Task: estimate the r²SCAN+D3(BJ) result for a sheet of InS [R-3m] (1 layer).
Answer: mh* (harmonic average over directions) 4.154 m₀

Q: What does GGA-PBEsol give for Mg2Zn3Se4Te [Cm, monoclinic]?
A: The mh* (harmonic average over directions) is 0.400 m₀.